First-principles data

| compound | symmetry | functional | calculated bandgap energy [eV] |
|---|---|---|---|
| KZnAs | No. 194 | evGW0 | 1.55 |
| Li4BaSe3 | No. 166 | HSE06 | 3.22 |
| Ti6Al2O | No. 164 | r²SCAN | 0.00 |
| Cu2ZnTiTe4 | No. 111 | HSE06 | 1.84 |
| Ca2Ti2SnO8 | C2/m | HSE06 | 4.69 |
| Ag2Ti2VO6(PO4) | No. 5 | HSE06 | 2.92 |
| ZnGaPS | No. 160 | DD-r²SCANH with spin-orbit coupling | 2.99 |
| HgAl2Sb2Te | Imm2 | HSE06 | 1.47 |